Computed values

AlGaP (Al fraction 0.8125)–AlGaP (Al fraction 0.6875) heterointerface, (001) orientation, at the in-plane lattice constant of GaP | HSE06+SOC | electron barrier from the first layer into the second: 0.073 eV | hole barrier from the first layer into the second: -0.079 eV | calculated first layer's gap: 2.208 eV | calculated second layer's gap: 2.203 eV
SiGe (Ge fraction 0.0625)–SiGe (Ge fraction 0.25) heterointerface, (001) orientation, at the in-plane lattice constant of Si₀.₉₃₇₅Ge₀.₀₆₂₅ | HSE06+SOC | electron barrier from the first layer into the second: 0.068 eV | hole barrier from the first layer into the second: -0.198 eV | calculated first layer's gap: 1.094 eV | calculated second layer's gap: 0.964 eV
CdS/Hg0.25Mg0.75S on InP(001) | HSE06+SOC | electron barrier from the first layer into the second: 0.462 eV | hole barrier from the first layer into the second: 0.201 eV | calculated first layer's gap: 2.092 eV | calculated second layer's gap: 2.755 eV
In0.1875Al0.8125Sb/Al0.9375Ga0.0625Sb on GaSb(001) | HSE06+SOC | electron barrier from the first layer into the second: 0.006 eV | hole barrier from the first layer into the second: 0.110 eV | calculated first layer's gap: 1.307 eV | calculated second layer's gap: 1.423 eV
ZnSe–In₀.₃₁₂₅Al₀.₆₈₇₅As₀.₅P₀.₅ heterointerface, (110) orientation, at the in-plane lattice constant of GaAs | HSE06+SOC (remark: this method failed a lab check: barrier for electrons) | electron barrier from the first layer into the second: 0.088 eV
GaSb–In₀.₅₆₂₅Ga₀.₄₃₇₅As₀.₂₅Sb₀.₇₅ heterointerface, (001) orientation, at the in-plane lattice constant of GaSb | HSE06+SOC | electron barrier from the first layer into the second: -0.389 eV | hole barrier from the first layer into the second: 0.000 eV | calculated first layer's gap: 0.589 eV | calculated second layer's gap: 0.200 eV
AlAs0.0625Sb0.9375/Al0.5Ga0.5Sb on GaSb(001) | HSE06+SOC | electron barrier from the first layer into the second: -0.051 eV | hole barrier from the first layer into the second: -0.267 eV | calculated first layer's gap: 1.502 eV | calculated second layer's gap: 1.184 eV
CdS–ZnCdSe (Zn fraction 0.4375) heterointerface, (001) orientation, at the in-plane lattice constant of InP | HSE06+SOC | electron barrier from the first layer into the second: 0.146 eV | hole barrier from the first layer into the second: -0.554 eV | calculated first layer's gap: 2.092 eV | calculated second layer's gap: 1.684 eV